the reaction AlH3Cl* → AlH3* + Cl* on Al-terminated γ-TiAl(110) by rev-vdW-DF2 (remark: this method missed its lab check; a bond is so stretched that an adsorbate may be little more than its pieces; the saddle has no imaginary mode on a rigid slab) → activation barrier from the adsorbed reactant 0.84 eV